## blue gold (AuIn₂), iridium-on-indium substitution, 1 out of 16
LAK results
remark: doubtful
DOS within ~0.4 eV of EF: 0.368 states/eV per atom

## Cu9Co2Sb (P-3m1)
TM results
remark: not the ground state; doubtful
DOS within ~0.4 eV of EF: 0.503 states/eV per atom

## MoIr7 (Fm-3m), Co substituting for Ir (next to 12 Ir), 1 in 28
PBEsol results
DOS within ~0.4 eV of EF: 0.809 states/eV per atom
spin polarisation in the vicinity of the Fermi level: -1.12 %

## hexagonal Mg₃Y₃Au₂Ga (P6̄2m, #189), neutral gallium self-interstitial, supercell of 27 atoms
r2SCAN results
DOS within ~0.4 eV of EF: 0.526 states/eV per atom

## Cu2In3Ga (P-4m2), Sn substituting for In (site 2 of 3), 1 in 12
r2SCAN+SOC results
DOS within ~0.4 eV of EF: 0.298 states/eV per atom

## rhombohedral In₃Se₂S₂ (R3m, #160), nitrogen-on-sulfur substitution (site 1 of 2), 1 out of 8
LDA results
DOS within ~0.4 eV of EF: 0.246 states/eV per atom

## hexagonal Ti₂RhPtGa₂ (P6̄m2, #187), neutral antisite gallium on the titanium sublattice, supercell of 36 atoms
OFR2 results
DOS within ~0.4 eV of EF: 0.614 states/eV per atom

## triclinic HfNb₅C₄ (P1̄, #2), neutral vacant carbon site (next to 2 Hf and 4 Nb), supercell of 30 atoms
rev-vdW-DF2 results
DOS within ~0.4 eV of EF: 0.514 states/eV per atom